According to HSE06 hybrid DFT, MnCu14Sn (P4/mmm, No. 123) has a computed band gap of 0.00 eV.

At the r2SCAN meta-GGA level, NaSrTiBiO6 (F-43m, No. 216) shows a computed band gap of 1.40 eV.

At the DFT-LDA level, SnS2 (tin disulfide) (Fd-3m, No. 227) (P = 1 GPa) shows a computed band gap of 1.03 eV. As measured, SnS2 (P-3m1) has a band gap of 2.2 eV (n-type).

At the DFT-LDA level, FeTaNbO6 (Cm, No. 8) (↑↑↓ spin order) shows a computed band gap of 0.00 eV.